Simulation summary

GGA-PBEsol run on BaPbCo2O6 (P-6m2, no. 187), ferromagnetic order finished: DOS within ~0.2 eV of EF = 0.522 states/eV per atom, spin polarization around the Fermi energy = -96.86 %, highest spin magnetic moment among all atomic sites = 0.758 μ_B
GGA-PBEsol run on Fe2Pt7 (P-31m, no. 162) finished: DOS within ~0.2 eV of EF = 0.880 states/eV per atom, spin polarization around the Fermi energy = -22.61 %, highest spin magnetic moment among all atomic sites = 3.089 μ_B
r²SCAN+SOC run on Y4PdAu2Zn (R-3m, no. 166), uniaxial strain ∥ [11-20]: +2% finished: DOS within ~0.2 eV of EF = 0.525 states/eV per atom
GGA-PBEsol run on PdTe5 (C2/m, no. 12), (001) plane strained biaxially by -1% (remark: doubtful: it relaxed to a cell whose proportions differ from the given one's by over 8%) finished: DOS within ~0.2 eV of EF = 0.314 states/eV per atom, strain energy = 1.305 meV atom⁻¹, direction-averaged in-plane stress σip (positive for tension) = -0.672 GPa
vdW-DF2 run on MoCr2Ge (Ama2, no. 40), ε_biax = -3% in the (010) plane, all other strains zero finished: DOS within ~0.2 eV of EF = 0.661 states/eV per atom
GGA-PBEsol run on CuPb4S2Te3 (I4mm, no. 107) finished: DOS within ~0.2 eV of EF = 0.381 states/eV per atom
HSE run on MnFe4Al3 (P4/mmm, no. 123), uniaxial strain ∥ [001]: +1% finished: DOS within ~0.2 eV of EF = 0.274 states/eV per atom, spin polarization around the Fermi energy = -27.41 %, highest spin magnetic moment among all atomic sites = 4.085 μ_B, strain energy = 42.63 meV atom⁻¹, stress along the uniaxial loading direction (positive for tension) = 11.46 GPa
HSE run on MgCePt2P2 (P-3m1) finished: DOS within ~0.2 eV of EF = 0.215 states/eV per atom